Computed values

compound	symmetry	system	functional	result
ordered In0.75Ga0.25P	P-43m	-	PBE	hole conductivity effective mass (directional harmonic mean) 0.128 m₀
Cu2ZnSiTe4	I-42m	-	LDA	cell volume per atom 25 A^3/atom
GeSc2SeTe3	-	2D sheet	SevenNet-l3i5 (machine-learned potential)	formation energy per atom -1.0 eV/atom
HfSnS2Se2	-	sheet	PBEsol	lattice parameter a 3.640 Å; unit-cell parameter b 6.473 Å; nearest-neighbor distance averaged over all atoms 2.587 Å; out-of-plane distance between the outermost atoms 3.269 Å; shortest S nearest-neighbour distance 2.544 Å; longest S bond length in the first coordination shell 2.577 Å